Simulation summary

formula & system & functional & remark & Ta 4f7/2 CLS relative to the substrate component [eV] \\
\hline
structurally distorted (100)-oriented cubic TaN with a bare surface & surface Ta atom (bonded to 5 N, and to N of the adsorbate; 0.5 Å below the adsorbate-free surface's top heavy atom; one of 3 alike) beside intact adsorbed Hf(NMe2)4, at a coverage of 0.65/nm² & PBEsol ΔSCF on r2SCAN+rVV10 geometries & its lab check passed, but had no case like this; the thin slab distorts; the surface is metastable, as it has a lower form; the slab is probably too thin, so it may be 0.4 eV off & -0.16 \\